Crystal; Space group; Case; Functional; Highest power factor over relaxation time (300 K) [×10¹⁰ W/(m K² s)]; Highest power factor over relaxation time (600 K) [×10¹⁰ W/(m K² s)]; Highest power factor over relaxation time (900 K) [×10¹⁰ W/(m K² s)]
NaTmS2; No. 166; holes; r²SCAN + spin-orbit coupling; 12; 35; 56
ordered Mg0.2Hg0.8Te; No. 119; holes; HSE06 + spin-orbit coupling; 4.4; 11; 20